First-principles data

formula, space group, functional, mean atomic volume [Å^3/atom]
BaPbAl4Te8, "P422, No. 89", SevenNet-l3i5 (machine-learned potential), 34.8